We ran SevenNet-l3i5 (machine-learned potential) on B2PN in P-4m2 and found that its ΔE_mix vs. F-43m BN and F-43m BP is 472.0 meV per atom.